compound  symmetry  case  theory  work function [eV]
K3La2O4  P-3m1  (0001) surface  r2SCAN  3.19
Ag₃Hg  Pm3̄m  (110) surface plane  r2SCAN  4.17
LiAuGa2  Fm-3m  (111) surface  r2SCAN  3.64
ScTa₂C₃  Immm  (130) surface plane  r2SCAN  3.62
CaRhIr  Cmcm  (112) surface  r2SCAN  3.32
Ta2NbB2  Cmmm  (021) surface  r2SCAN  4.51
Sc₆Au₅  Immm  (123) surface plane  r2SCAN  3.59
Ba₃Al₇Si₁₆  P4̄3n  (110) surface plane  r2SCAN  3.60
Na2AgAl4Si2  I4/mmm  (001) surface  r2SCAN  2.23
CaZn₂In₂  I4/mmm  (112) surface plane  r2SCAN  3.86
YCu₂Si₂  I4/mmm  (101) surface plane  r2SCAN  3.15
IrAlSi  Cmce  (101) surface plane  r2SCAN  4.57
Ta₆PtAl  Pm3̄  (201) surface plane  r2SCAN  4.28
FeGa₂Al  P4̄2₁m  (100) surface plane, treated as non-magnetic  r2SCAN  4.74
TaCuSi  Pnma  (001) surface plane  r2SCAN  4.49
NdNiSb₂  P4/nmm  (102) surface plane, treated as non-magnetic  r2SCAN  4.31
InSb₂  P3̄m1  (011̄1) surface plane  r2SCAN  4.19
NaAl₄W₃Re₄O₂₇  P2₁  (101) surface plane  r2SCAN  5.68
MgAg₂Sn  Fm3̄m  (110) surface plane  r2SCAN  4.21
V₂MoSi  P4₂/mmc  (001) surface plane  r2SCAN  3.88
LiTiO2  I41/amd  (001) surface  r2SCAN  2.27
Co6AlGe  P4/mmm  (112) surface  r2SCAN  4.89
Ru2NbGe  Fm-3m  (111) surface  PBEsol  4.85
Fe2CoNi  Pmmm  (103) surface  r2SCAN  4.44
Re₄Al₃  I4/mmm  (110) surface plane  r2SCAN  4.62
K₄AuO  Cmcm  (021) surface plane  r²SCAN+rVV10  2.13
Ti2BS  R-3m  (10-17) surface  PBEsol  4.34
Sr₆Sn₂N  Fm3̄m  (211) surface plane  r2SCAN  2.81
Ta₂Mo₂C₃  C2/m  (201) surface plane  r2SCAN  3.98
BiIn₃Te₂  P3̄m1  (011̄2) surface plane  r²SCAN+rVV10  4.29
Co₂Pt  Immm  (031) surface plane  r2SCAN  5.06
rutile NbO₂  -  (101) surface plane  r2SCAN  3.91